- Sn6CoYb3 (Cmcm), 119Sn Mössbauer spectrum: DFT-r2SCAN mean IS (vs. CaSnO3 or SnO2) 2.11 mm/s
- SnK2Te3 (Cmce): r2SCAN+rVV10 density of states effective mass for electrons 0.60 m_0, N_c at 300 K 1.2e+19 per cm³, energy of the next conduction band above the lowest one 0.41 eV, hole effective mass 1.5 m_0, hole DOS mass m_dh 4.3 m_0, effective density of states in the valence band at 300 K 2.2e+20 per cm³
- CrHfGe (P-62m): DFT-r2SCAN closest Cr–Ge contact distance 2.49 Å, closest Hf–Ge contact distance 2.76 Å
- NiY2Sb (Amm2): DFT-r2SCAN mean atoms-in-molecules (AIM) charge on Y 1.60 e, mean atoms-in-molecules (AIM) charge on Ni -1.51 e, mean atoms-in-molecules (AIM) charge on Sb -1.69 e